Formula, Case, Functional, Remark, Result
clean ruthenium (0001) surface, "reaction Ru(dmbd)(CO)3 → Ru(dmbd)(CO)2* + CO* (Ru(dmbd)(CO)3 = tricarbonyl(2,3-dimethylbutadiene)ruthenium) at a full inhibitor layer of butylphosphonic acid (bound by BuPO3H2 → PC4H10O3* + ½ H2; 5.7 per nm²), less one molecule per cell,, slab cell with a surface area of 1.57 nm²", rev-vdW-DF2//r2SCAN+rVV10, not checked against measurements; the reference layer relaxed to a lower form; the top may be a constrained point on the way into the layer, transition-state energy (relative to the separated reactants) 2.85 eV
a-HfO2 with a surface OH coverage of 6.7 per nm², "reaction BCl3 → BCl2* + Cl*, slab cell with a surface area of 1.19 nm²", ωB97M-V//r2SCAN+rVV10, r2SCAN+rVV10 missed its lab check on barriers; one patch of a glass that a learned potential made; other bonds change too, transition-state energy (relative to the separated reactants) -2.12 eV
"NH2/NH-terminated amorphous Si3N4 (4.3 NH2/nm², 4.3 NH/nm²)", "reaction N-H* + MoCl5 → N-MoCl4* + HCl at a full inhibitor layer of butylamine (bound by BuNH2 → C4H11N*; 1.7 per nm²), slab cell with a surface area of 1.16 nm²", rev-vdW-DF2//r2SCAN+rVV10, not checked against measurements; an unconfirmed saddle; its edge-sharing tetrahedra may be unusually reactive; one patch of a glass that a learned potential made; the slab has a lower form, "transition-state energy (relative to the separated reactants) -1.64 eV; activation barrier (from the adsorbed state) 0.34 eV; shift of the transition-state energy by the inhibitor (inhibited less uninhibited surface, each at its best site) -0.81 eV"
non-crystalline SiO2, "reaction Si-O + NH3 → Si-NH2 + H-O of one molecule with one Si-O bond, lowest value found among bonds of this type", PBE0-D3(BJ) on r2SCAN+rVV10 geometries, "barely checked against measurements; a learned potential made the glass; probably about 0.2 eV too low, to judge by coupled cluster on molecules", transition-state energy (relative to the free gas and the empty glass) 0.24 eV
clean tungsten (110) surface, "reaction HfCp2Me2 → Hf(C5H5)2Me* + Me* (HfCp2Me2 = bis(cyclopentadienyl)dimethylhafnium) at a full inhibitor layer of butylphosphonic acid (bound by BuPO3H2 → PC4H10O3* + ½ H2; 5.4 per nm²), less one molecule per cell,, slab cell with a surface area of 1.48 nm²", optB88-vdW//r2SCAN+rVV10, "not checked against measurements; from a constrained structure, not a true saddle; the inhibitors move aside, over an unknown barrier; the reference layer relaxed to a lower form", "transition-state energy (relative to the separated reactants) 5.52 eV; shift of the transition-state energy by the inhibitor (inhibited less uninhibited surface, each at its best site) 7.08 eV"
clean copper (111) surface, "reaction C2H5O* + H2O → EtOH + OH* at a full inhibitor layer of ethanol (bound by EtOH → C2H5O* + ½ H2; 4.7 per nm²), slab cell with a surface area of 1.48 nm²", optB88-vdW//r2SCAN+rVV10, r2SCAN+rVV10 missed its lab check on layers' densities and losses, transition-state energy (relative to the separated reactants) -0.18 eV; reaction energy (from the separated reactants to the adsorbed products) -0.33 eV; reaction energy (from the separated reactants to the separated products) 0.47 eV; desorption energy of the gaseous product 0.80 eV
a-Al2O3 with a surface OH coverage of 7.2 per nm², "reaction AlMe3 → AlMe2* + Me* (AlMe3 = trimethylaluminium) at a full inhibitor layer of acetic acid (bound by AcOH + OH* → C2H3O2* + H2O; 5.4 per nm²), less one molecule per cell,, slab cell with a surface area of 1.11 nm²", r2SCAN+rVV10, "not checked against measurements; from a constrained structure, not a true saddle; one patch of a glass that a learned potential made; the reference layer relaxed to a lower form; the slab has a lower form", "transition-state energy (relative to the separated reactants) 0.95 eV; activation barrier (from the adsorbed state) 2.46 eV; shift of the transition-state energy by the inhibitor (inhibited less uninhibited surface, each at its best site) 2.25 eV"